Crystal; Symmetry; Theory; Formation energy referenced to the P1 phases of In2Al5PAs6 and Ga2Al5PAs6 [meV atom⁻¹]; Orientationally averaged effective hole mass (harmonic average) [m_e]
Al5 As6 Ga1 In1 P1; Cm, #8; DFT (PBE); 1.629; 0.213